Computed values

| crystal | symmetry | system | method | result |
|---|---|---|---|---|
| tetragonal PtCo2W | No. 139 | at 5 GPa | vdW-DF2 | density of states within about 0.4 eV of the Fermi level 1.011 states/eV per atom; largest spin moment on one atom 0.696 μB |
| hexagonal WSe2 | No. 187 | at 2 GPa | MS-PBEl | mean electron effective mass 0.49 m_e |
| Hg2Mg5S4Se3 | R3m | - | HSEsol | calculated band gap 1.08 eV |
| Cd2Al2Se3Te2 | P-3m1 | -1.5% biaxial strain in the (0001) plane | r2SCAN+D3(BJ) | volume 26.6 Å³/atom |
| tetragonal SrNa4Te2F2 | No. 123 | at 1 GPa | rev-vdW-DF2 | volume 27.8 Å³/atom |
| hexagonal Pd2Si | No. 194 | at 20 GPa | TPSS | density of states within about 0.2 eV of the Fermi level 0.396 states/eV per atom |
| tetragonal Au2Fe3 | No. 123 | on the lattice of Fe3Ni2 | DFT-PBEsol | mean distance to the nearest neighbour 2.394 Å; mean distance from the Au site to its 12 nearest neighbours 2.522 Å |
| trigonal MoTaHf2S8 | No. 156 | - | rVV10 | volume 20.9 Å³/atom |